trigonal Co2PtTe6 [#162]
functional: r2SCAN+rVV10
bare Drude plasma energy: 4.36 eV
minimum Drude plasma frequency over polarization directions: 3.39 eV
energy of the lowest-lying plasmon: 18.74 eV
solar absorptance αs (opaque): 44 %
luminous transmittance of a 10 nm thick film: 21 %
energy width ΔE of the hyperbolic window: 0.00 eV

Ti4GaSi [P4/mcc]
functional: r²SCAN
bare Drude plasma energy: 3.06 eV
minimum Drude plasma frequency over polarization directions: 2.63 eV
energy of the lowest-lying plasmon: 17.45 eV
solar absorptance αs (opaque): 44 %
luminous transmittance of a 10 nm thick film: 24 %
energy width ΔE of the hyperbolic window: 0.00 eV

Ga3Sn5 [P4/mmm]
functional: r²SCAN
bare Drude plasma energy: 10.77 eV
minimum Drude plasma frequency over polarization directions: 10.49 eV
energy of the lowest-lying plasmon: 13.47 eV
localised surface plasmon Q factor (−ε1/ε2) for 633 nm light: 2.7
solar absorptance αs (opaque): 11 %
luminous transmittance of a 10 nm thick film: 13 %

orthorhombic Mg3IrAg2 [#65]
functional: r²SCAN
bare Drude plasma energy: 5.54 eV
minimum Drude plasma frequency over polarization directions: 5.37 eV
localised surface plasmon Q factor (−ε1/ε2) for 633 nm light: 1.1
solar absorptance αs (opaque): 27 %
luminous transmittance of a 10 nm thick film: 35 %
energy width ΔE of the hyperbolic window: 0.00 eV

hexagonal ScMgIn [#194]
functional: r²SCAN
bare Drude plasma energy: 3.00 eV
minimum Drude plasma frequency over polarization directions: 2.67 eV
energy of the lowest-lying plasmon: 12.61 eV
solar absorptance αs (opaque): 44 %
luminous transmittance of a 10 nm thick film: 21 %
energy width ΔE of the hyperbolic window: 0.00 eV

HfNb [P21/m]
functional: r²SCAN
bare Drude plasma energy: 4.85 eV
minimum Drude plasma frequency over polarization directions: 4.32 eV
energy of the lowest-lying plasmon: 13.02 eV
localised surface plasmon Q factor (−ε1/ε2) for 633 nm light: 0.54
solar absorptance αs (opaque): 35 %
luminous transmittance of a 10 nm thick film: 30 %

rhombohedral Nb2V3Ga [#166]
functional: r²SCAN
bare Drude plasma energy: 3.83 eV
energy of the lowest-lying plasmon: 19.74 eV
localised surface plasmon Q factor (−ε1/ε2) for 633 nm light: 0.13
solar absorptance αs (opaque): 37 %
luminous transmittance of a 10 nm thick film: 17 %
energy width ΔE of the hyperbolic window: 0.00 eV

tetragonal Au6AlBi [#123]
functional: r²SCAN
bare Drude plasma energy: 5.23 eV
minimum Drude plasma frequency over polarization directions: 4.95 eV
energy of the lowest-lying plasmon: 9.64 eV
localised surface plasmon Q factor (−ε1/ε2) for 633 nm light: 0.99
solar absorptance αs (opaque): 27 %
luminous transmittance of a 10 nm thick film: 24 %

orthorhombic La2RhGe3 [#69]
functional: r²SCAN
bare Drude plasma energy: 1.65 eV
energy of the lowest-lying plasmon: 13.43 eV
solar absorptance αs (opaque): 50 %
luminous transmittance of a 10 nm thick film: 26 %
energy width ΔE of the hyperbolic window: 0.00 eV
interband ε2 averaged over 800–2500 nm: 27

rhombohedral SrCuAu4In2 [#166]
functional: r²SCAN
bare Drude plasma energy: 5.78 eV
minimum Drude plasma frequency over polarization directions: 3.06 eV
energy of the lowest-lying plasmon: 11.22 eV
localised surface plasmon Q factor (−ε1/ε2) for 633 nm light: 0.55
solar absorptance αs (opaque): 30 %
luminous transmittance of a 10 nm thick film: 25 %

SmNi2Sb2 [P4/nmm]
functional: r²SCAN
bare Drude plasma energy: 3.92 eV
minimum Drude plasma frequency over polarization directions: 3.49 eV
energy of the lowest-lying plasmon: 15.61 eV
solar absorptance αs (opaque): 44 %
luminous transmittance of a 10 nm thick film: 26 %
energy width ΔE of the hyperbolic window: 0.00 eV

hexagonal Ca2Ni3Ga [#194]
functional: r²SCAN
bare Drude plasma energy: 3.62 eV
minimum Drude plasma frequency over polarization directions: 2.64 eV
energy of the lowest-lying plasmon: 11.53 eV
localised surface plasmon Q factor (−ε1/ε2) for 633 nm light: 0.55
solar absorptance αs (opaque): 38 %
luminous transmittance of a 10 nm thick film: 33 %

tetragonal Y2RhCu3Ge4 [#115]
functional: r²SCAN
bare Drude plasma energy: 4.84 eV
minimum Drude plasma frequency over polarization directions: 4.30 eV
energy of the lowest-lying plasmon: 15.63 eV
localised surface plasmon Q factor (−ε1/ε2) for 633 nm light: 0.19
solar absorptance αs (opaque): 39 %
luminous transmittance of a 10 nm thick film: 28 %

Ni3Cu [P63/mmc]
functional: r²SCAN
bare Drude plasma energy: 5.81 eV
minimum Drude plasma frequency over polarization directions: 5.49 eV
localised surface plasmon Q factor (−ε1/ε2) for 633 nm light: 0.63
solar absorptance αs (opaque): 29 %
luminous transmittance of a 10 nm thick film: 23 %
energy width ΔE of the hyperbolic window: 0.00 eV

orthorhombic Ca3Cu2Ga9 [#71]
functional: r²SCAN
bare Drude plasma energy: 3.76 eV
minimum Drude plasma frequency over polarization directions: 2.86 eV
energy of the lowest-lying plasmon: 13.84 eV
localised surface plasmon Q factor (−ε1/ε2) for 633 nm light: 0.23
solar absorptance αs (opaque): 37 %
luminous transmittance of a 10 nm thick film: 17 %

Ca2Au3GaAl4 [P-4m2]
functional: r²SCAN
bare Drude plasma energy: 5.68 eV
minimum Drude plasma frequency over polarization directions: 4.28 eV
energy of the lowest-lying plasmon: 12.86 eV
localised surface plasmon Q factor (−ε1/ε2) for 633 nm light: 0.62
solar absorptance αs (opaque): 32 %
luminous transmittance of a 10 nm thick film: 32 %